{"compound": "(100) zircon-type CeSiO4 surface", "system": "on: anion", "method": "r2SCAN meta-GGA", "CH3 adsorption energy at an anion site [eV]": 0.06}
{"compound": "(110) Bi12SiO20 surface", "space_group": "I23, cubic", "system": "on: anion", "method": "r2SCAN meta-GGA", "CH3 adsorption energy at an anion site [eV]": 1.02}
{"compound": "(20-1) CaV2O6 surface", "space_group": "C2/m, monoclinic", "system": "on: anion", "method": "r2SCAN meta-GGA", "CH3 adsorption energy at an anion site [eV]": 0.93}